DFT results

Compound  System  Theory  Remark  Result
amorphous Si₃N₄ with 4.3×10¹⁴ cm⁻² NH₂ and 4.3×10¹⁴ cm⁻² NH  reaction N-H* + PCl3 → N-PCl2* + HCl, surface cell area 1.16 nm², p = 10 Pa  transition-state theory on HSE06-D3(BJ)//r2SCAN+rVV10  r2SCAN+rVV10 missed its lab check on sticking probabilities; its edge-sharing tetrahedra may be unusually reactive; one patch of a glass that a learned potential made; the slab has a lower form  log10 of the reaction probability at 250 °C -0.2
the gas-phase protolysis RhCp(CO)2 + N2H4 → Rh(NH2NH)(CO)2 + CpH  -  transition-state theory with Eckart tunneling on ωB97M-V//ωB97X-D3(BJ)  this method missed its lab check on rates  log10 of the per-collision reaction probability at 100 °C in the high-pressure limit -23.3; log10 of the per-collision reaction probability at 200 °C in the high-pressure limit -19.5; log10 of the per-collision reaction probability at 300 °C in the high-pressure limit -17.0; log10 of the per-collision reaction probability at 400 °C in the high-pressure limit -15.3